Simulation summary

| Crystal | Space group | System | Theory | Remark | Result |
|---|---|---|---|---|---|
| (2×2)-O/Ru(0001) (0.25 ML, hcp hollow) | - | Cl atom (bonded to Ru of the surface; one of 3 alike) of reacted SnCl4 (split into Cl3Sn (on O and Ru) and Cl (on Ru)), coverage 0.99 per nm² | PBEsol ΔSCF on r2SCAN+rVV10 geometries | not checked against measurements; other products may be lower | Cl 2p3/2 binding energy plus the adsorbate-free surface's work function minus the 2p3/2 binding energy of Cl bonded to Sn in gaseous SnCl4 -2.94 eV |
| perovskite phase of PbTiO3 | - | stress-free, space group P4mm, pseudocubic axes a ≤ b ≤ c | DFT (LDA) | not checked against measurements; functionals give different forms of the perovskite cell | mean Ti polar displacement along the a axis 0.000 Å; average Ti polar off-centering along b 0.000 Å; average Ti polar off-centering along c 0.276 Å |
| m-HfO2 | - | point defect Ta_Hf, charge 0, spin 1/2, about C1 symmetry, nucleus: Hf with 7 O at 2.04 to 2.26 Å, 3.29 Å from the atom with the most spin | PBEsol on HSE06 geometries | hardly checked against measurements for such a metal; the isotropic part lacks core polarization | ¹⁷⁷Hf Fermi contact hyperfine interaction 4.99 MHz; dipolar ¹⁷⁷Hf hyperfine coupling constant T (A∥ = a_iso + 2T) 0.23 MHz |
| orthorhombic Hf5Pd9P7 | #38 | r2SCAN structure, axes a < c < b | LAK | - | areal ballistic conductance for transport normal to the (111) plane 0.166 ×10¹⁵ S/m² |
| t-HfO2 (101) slab in vacuum (P42/nmc, 6 cation layers) | - | indexed on a 3.6 × 3.6 × 5.2 Å cell, bare, doped with 1 Ta for Hf and 1 N for O per 45 Å² cell, dopants in the second cation layer | one-shot HSE06 on r2SCAN+rVV10 orbitals and geometries | not checked against measurements; includes the doped film's leaving its phase | solution energy (taking up monoclinic TaON and giving off monoclinic HfO2) -0.655 eV per Ta |
| wurtzite GaN | #186 | (V_N–V_Ga) defect complex, charge +1, spin 1/2, about C1 symmetry, nucleus: N with 3 Ga at 1.85 to 1.87 Å, 3.45 Å from the atom with the most spin, mean of 2 alike | DFT-HSE06 | - | net p-electron spin within the atom's projector augmented-wave sphere 0.021 electrons |
| bare RuAl(110) surface | - | W atom (bonded to 5 Cl, and to Al of the surface) of intact adsorbed WCl5, coverage 1.00 per nm² | r2SCAN+rVV10 | at best metastable, as a reacted form is lower | W-Cl bond length (min) 2.36 Å; longest W–Cl bond 2.42 Å; r(W_ads–Al_surf) 2.56 Å; vertical distance above the highest heavy atom of the adsorbate-free surface 2.3 Å |
| Cu adatom on free-standing monolayer 2H-MoTe2 | - | - | DFT-HSE06 | the same atoms are lower as another defect; such sites, shapes and spins missed their lab check | total spin magnetisation (q = +1) 0.0 Bohr magnetons; minimum Cu–Te distance for defect charge +1 2.49 Å; vertical distance of Cu above the outermost atomic plane, charge +1 1.23 Å; net Bader charge of Cu in the +1 charge state 0.29 e; total spin magnetisation (q = 0) 1 Bohr magnetons; minimum Cu–Te distance for defect charge 0 2.51 Å |
| gas-phase formation of TiClI3 and SiCl3I from TiI4 and SiCl4 via ligand exchange | - | - | ωB97M-V//ωB97X-D3(BJ) | not checked against measurements | enthalpic barrier at 298 K from infinitely separated reactants along the singlet reaction path 125.2 kJ mol⁻¹ |
| CH3OH adsorbed on Si-terminated tetragonal MoSi2(112) | - | - | rev-vdW-DF2 | this method missed its lab check on binding energies | adsorption Gibbs free energy ΔG_ads(T, p) at T = 200 °C and p = 10 Pa, harmonic approximation 0.50 eV; adsorption Gibbs free energy ΔG_ads(T, p) at T = 300 °C and p = 10 Pa, harmonic approximation 0.74 eV; adsorption Gibbs free energy ΔG_ads(T, p) at T = 400 °C and p = 10 Pa, harmonic approximation 0.97 eV |
| cubic Al | #225 | cleavage fracture on (310) planes, cut between atomic planes 0.63 Å apart | DFT-r2SCAN | - | normal traction Tn at rigid opening δ = 1.4 Å 7.90 GPa; normal traction Tn at rigid opening δ = 1.9 Å 5.18 GPa; normal traction Tn at rigid opening δ = 2.6 Å 2.82 GPa; normal traction Tn at rigid opening δ = 3.6 Å 1.00 GPa |
| single Cu adatom at a close-packed step on Cu(100) with Ru in every other edge site | - | - | r2SCAN+rVV10 | this method missed its lab check on metal adatoms; the added element's arrangement is assumed | adsorption energy at the step foot, relative to the free atom (negative = bound) -3.921 eV |
| freestanding (001)-oriented HfO2 thin film 6 cation layers thick, cut from the ferroelectric orthorhombic Pca2_1 phase | - | polar axis c, 1×2 cell, with 2 × (OH⁻ added on the positive face and H⁺ added on the negative face), doped with 1 Mg for Hf and 1 O vacancy per 52 Å² cell, dopants in the middle layers | PBEsol on r2SCAN+rVV10 geometries | not checked against measurements; the doped film is only metastable | solution energy (taking up rock-salt MgO and giving off monoclinic HfO2) 0.750 eV per Mg |
| As dangling bond with one As, one Ga and one In back-bond near the Al2O3/As-terminated In0.5Ga0.5As(001) interface | - | 1.4 Å into the In0.5Ga0.5As from interface 2, the lower As-terminated (001) face of In0.5Ga0.5As against Al2O3, total charge 0, reaction: As-H → bare As + H in a nearby bond | DFT-r2SCAN | one path at one site in one model; the bonds that change differ from those named; the reactants have a lower arrangement; only H's modes are counted; not checked against measurements | change in forward barrier height due to zero-point energy, for hydrogen -0.074 eV; zero-point vibrational energy (ZPVE) correction to the forward barrier height, deuterium case -0.052 eV; zero-point correction to the reverse barrier with hydrogen -0.076 eV; zero-point energy correction to the reverse barrier for deuterium -0.054 eV; zero-point energy correction to the reaction energy, with hydrogen 0.002 eV; reaction ZPE change, products minus reactants, with D 0.001 eV |
| S_Sn defect in a free-standing 1T-SnS2 monolayer | - | - | r2SCAN+rVV10 | such values missed their lab check | (2+/0) charge transition level above the VBM 0.03 eV; (2+/0) charge transition level below the CBM 1.92 eV; position of the +2/0 defect transition level relative to E_vac -7.08 eV |
| amorphous phase of In-Ga-Zn-O with 1:1:4 cation stoichiometry | - | In atom (with a share of the trapped electrons; neighbours O at 2.17, 2.20, 2.23, 2.27 and 2.57 Å; nearest metal Ga at 2.82 Å; 1.77 Å from the defect) at an O vacancy (charge 0; the missing O was bonded to 1 In, 1 Ga and 1 Zn; nearest metals Ga at 1.4 Å, In at 1.8 Å, Zn at 2.5 Å, In at 3.5 Å and In at 3.5 Å) | r2SCAN ΔSCF | not checked against measurements; a learned potential made the glass | ΔBE(In 3d) relative to the In mean in the defect-free film -0.26 eV |
| the gas-phase reaction ZrCl3(dmp) → ZrCl3 + dmp | - | dmp: 3-dimethylaminopropyl | a collision-limit estimate on ωB97M-V//PBE0-D3(BJ) | not checked against measurements | upper bound on log10(k∞/s⁻¹) at 200 °C -19.6; upper bound on log10(k∞/s⁻¹) at 300 °C -12.6; upper bound on log10(k∞/s⁻¹) at 400 °C -7.6 |
| 180° domain wall on the (10-10) plane in wurtzite Al0.741Sc0.130Y0.130N | - | the zigzag inversion boundary IDB*, one random arrangement of 216 sites | HSE06 on r2SCAN+rVV10 geometries | not checked against measurements | domain wall formation energy (DWE) 146 mJ/m²; average Peierls-type barrier for one-step motion of a flat domain wall 383 mJ/m² |
| La-substituted wurtzite Al0.83Sc0.17N (4.17% cation-site substitution) | - | stress-free, one quasi-random Al38Sc8La2N48 cell | DFT (LDA) | - | longitudinal wave velocity along the c axis at constant electric displacement 9.12 km s⁻¹ |
| the gas-phase reaction Sn(hmds)2 + H2O → Sn(hmds)(OH) + SiMe3(NHSiMe3) | - | hmds: bis(trimethylsilyl)amido | PBE0-D3(BJ) | - | magnitude of the imaginary vibrational frequency at the first-order saddle point 933 cm^-1; O···H separation in the TS structure for the bond undergoing scission 1.161 Å; Sn···N separation in the TS structure for the bond undergoing scission 2.331 Å; internuclear distance of the partially formed N-H bond in the activated complex 1.360 Å; internuclear distance of the partially formed Sn-O bond in the activated complex 2.227 Å |
| W(C2H4)2(CO)4(s) | - | molecular crystal, space group Aea2, 2 formula units per primitive cell | rev-vdW-DF2 | this method missed its lab check on differences between like compounds; this functional's sublimation energies depend on the pseudopotentials | E_sub (no ZPE or thermal corrections) 78.3 kJ mol⁻¹; ΔH_subl at T = 298 K 72.7 kJ mol⁻¹; E_coh (relative to isolated molecules at the in-crystal geometry) 78.7 kJ mol⁻¹; molecular relaxation energy (gas-phase minimum minus isolated molecule at its crystal geometry) -0.4 kJ mol⁻¹ |
| amorphous In-Ga-Zn oxide (In:Ga:Zn = 2:1:3) | - | O atom (bonded to 3 In; to 3 In and 1 Zn without the defect; 1.52 Å from the defect) at an O vacancy holding two H (charge +2; as one H on metal and a hydroxyl; the missing O was bonded to 1 In and 2 Zn; nearest metals Zn at 1.9 Å, In at 2.2 Å, Zn at 2.4 Å, In at 3.1 Å and Zn at 3.6 Å) | LAK on r2SCAN geometries | such values missed their lab check; a learned potential made the glass | ¹⁷O quadrupolar coupling constant C_Q 3.47 MHz |
| Rh(acac)(CO)2 adsorbed on Rh(111) precovered with 10.2 H per nm² | - | 1.57 nm² cell, acac: acetylacetonate | optB88-vdW//rev-vdW-DF2 | the same calculation in rev-vdW-DF2 missed its lab check on clean surfaces | Ead (negative = bound) -2.96 eV; adsorption energy relative to that on the clean surface (positive = destabilized) 0.31 eV |
| zinc-blende SiGe | F-43m | P on Ge's site next to a vacancy of Si, an ordered alloy, charge -1, spin 1, about C3v symmetry, nucleus: P with 3 Si at 2.30 Å, part of the defect, 3.72 Å from the atom with the most spin | r2SCAN on HSE06 geometries | the ground state is unsure; the isotropic part lacks core polarization | ³¹P Fermi contact hyperfine constant -0.10 MHz; ³¹P anisotropic hyperfine coupling constant b (A∥ = a + 2b) -0.01 MHz |